CoPd intermetallic in Pmma, -1.5% equibiaxial strain in (001) by LDA => volume 12.1 Å3/atom
V5Ru3 intermetallic in P4/mmm, +0.75% equibiaxial strain in (001) by PET-OMat-S (machine-learned potential) => volume 13.6 Å3/atom
ordered Cd0.75Hg0.25S in Pm-3m by r2SCAN => volume 20.5 Å3/atom
Pt2Au intermetallic in Fd-3m by SCAN+rVV10 => volume 16.4 Å3/atom